Simulation summary

1. wurtzite-type GaN with calcium substituted on 25% and tin on 25% of the cation sites, zero stress, one Ga₂₄Ca₁₂Sn₁₂N₄₈ special quasirandom structure (SQS): r²SCAN+rVV10 (remark: not checked against measurements; the gap is narrow, which makes responses unsure) basal-plane static dielectric constant at fixed strain 11.60, static dielectric constant parallel to c at constant strain, ε_∥^S 12.98
2. amorphous oxide with a metal composition of In:Ga:Zn = 1:3:2, Ga atom (bonded to 5 O; to 4 O without the defect; 3.24 Å from the defect) at an O vacancy holding one H (charge +1; as H on metal; the missing O was bonded to 1 In and 2 Ga; nearest metals Ga at 1.8 Å, In at 2.1 Å, Ga at 2.8 Å, Ga at 3.2 Å and Ga at 3.2 Å): LAK on r²SCAN geometries (remark: such values missed their lab check; a learned potential made the glass) nuclear quadrupole coupling constant C_Q of ⁷¹Ga -11.1 MHz
3. AlCpCl2 adsorbed on Al/Rh-terminated RhAl(110): detailed balance with unit sticking on rev-vdW-DF2 (remark: this method missed its lab check on binding energies) log₁₀ of the desorption rate coefficient in s⁻¹ at 200 °C -9.6, log₁₀ of the desorption rate coefficient in s⁻¹ at 300 °C -4.6, log₁₀ of the desorption rate coefficient in s⁻¹ at 400 °C -1.2
4. gaseous InH2(NMe3)⁻, anion of: dihydrido(trimethylamine)indium: ωB97M-V//ωB97X-D3(BJ) ground-state spin multiplicity (2S + 1) 1
5. (213̄2) twin interface in TaN (WC type): r²SCAN r_void,max (void center to nearest nucleus) 2.07 Å
6. Si, Pd substitutional neighboring a H interstitial defect (Pd_Si–Hᵢ), charge 0, spin 1/2, about C1 symmetry, nucleus: Si with 1 H at 1.70 Å, 3 Si at 2.32 to 2.37 Å and 1 Pd at 2.44 Å, 4.04 Å from the atom with the most spin: r²SCAN on HSE06 geometries (remark: the isotropic part lacks core polarization) Fermi-contact hyperfine coupling a for silicon-29 -22.8 MHz, anisotropic HF interaction constant b for ²⁹Si (defined by A∥ = a + 2b) -11.2 MHz
7. hydroxylated m-ZrO₂(1̄11) with 4.5 bridging OH/nm², reaction HfCp2Me2 → Hf(C5H5)2Me* + Me* (HfCp2Me2 = bis(cyclopentadienyl)dimethylhafnium), cell footprint 1.33 nm²: r²SCAN+rVV10 d_TS(Hf–O) of the bond formed in the reaction 2.21 Å, d_TS(C–Zr) of the bond formed in the reaction 2.43 Å, d_TS(Hf–C) of the bond cleaved in the reaction 2.73 Å, lower bound for the imaginary normal-mode frequency of the first-order saddle point 205 1/cm
8. Sn_Ge in free-standing puckered monolayer GeS: rev-vdW-DF2 (remark: a lower bound, as the guest's own compounds aren't counted; not checked against measurements) formation enthalpy of the neutral defect, ΔH_f(q = 0), Ge-rich, Sn chemical potential set by α-Sn -0.33 eV, formation enthalpy of the neutral defect, ΔH_f(q = 0), S-rich, Sn chemical potential set by α-Sn -0.79 eV
9. rock-salt MgO supercell with 1 of its 16 Mg atoms replaced by Be, (111) film clamped to the lattice of TiN, space group Cm, pseudocubic axes a ≤ b ≤ c, single domain at 0 K and fixed strain: LDA (remark: the same calculation in r2SCAN+rVV10 missed its lab check; r2SCAN+rVV10 misses the rise in permittivity seen in real (Be,Mg)O films) static relative permittivity ε_r (lowest principal value) 9.80, second-largest eigenvalue of the total (electronic + ionic) dielectric tensor 9.87, highest principal value of the static permittivity tensor 10.5
10. amorphous Ga-Zn oxide (Ga:Zn = 1:5), Zn atom (neighbours O at 1.91, 1.94, 1.96 and 2.04 Å; nearest metal Zn at 3.13 Å; 2.82 Å from the defect) at an O vacancy holding two H (charge +1; as two H on metals; the missing O was bonded to 2 Ga and 1 Zn; nearest metals Ga at 1.7 Å, Zn at 1.8 Å, Ga at 2.9 Å, Zn at 3.5 Å and Zn at 3.5 Å): LAK on r²SCAN geometries (remark: a learned potential made the glass; the isotropic part lacks core polarization; this form is never the stable one in HSE06) contact hyperfine coupling to the Zn-67 nucleus -6.0 MHz, principal ⁶⁷Zn HFCC (smallest in magnitude) -5.8 MHz, principal ⁶⁷Zn HFCC (middle in magnitude) -6.1 MHz, ⁶⁷Zn hyperfine principal value (largest in magnitude) -6.2 MHz
11. cubic InP (F4̄3m, No. 216), one-dimensional strain normal to (111), laterally clamped: r²SCAN volumetric strain at a tensile strain of 18% 18.0 %
12. solid Al2(C5H12N2)(Me)4, molecular crystal, space group P2/c, Z = 2 in the primitive cell: r²SCAN+rVV10//rev-vdW-DF2 (remark: the same calculation in rev-vdW-DF2 missed its lab check on differences between like compounds; melting and decomposition are ignored) log10 vapour pressure (Pa) at 25 °C -2.5, log10 vapour pressure (Pa) at 50 °C -1.1, log10 vapour pressure (Pa) at 100 °C 1.2, log10 vapour pressure (Pa) at 150 °C 3.0, T_subl at p_sat = 1 Torr 398 K